Simulation summary

rearranged form of amorphous SiO2 with free OH, after adsorbing 0.7 HCl per nm², removal of one surface atom as H2O(g), 1.45 nm² cell
functional: RPBE//r2SCAN+rVV10
remark: not checked against measurements; a rebuilt layer, which a real surface needn't reach; an upper bound; one patch of a glass that a learned potential made
lowest removal energy found among the sites, with any ligands supplied by the surface: 4.40 eV